According to PET-OMat-S (machine-learned potential), Hf4Zr3IrSi8 (space group Pm) has a formation energy from the elements of -0.76 eV atom⁻¹.
At the PW91 level, trigonal Ga2AlP2As (space group P3m1) (remark: doubtful: it includes the strain energy of another functional's geometry) shows a formation energy from the elements of -0.46 eV atom⁻¹.
At the DFT (PBE) level, a two-dimensional crystal of ordered WTe0.25S1.75 (remark: doubtful: it includes the strain energy of another functional's geometry) shows a formation energy from the elements of -0.57 eV atom⁻¹.
According to DFT-LDA, rhombohedral BiSbTeSe2 (space group R3m) has a formation energy from the elements of -0.28 eV atom⁻¹.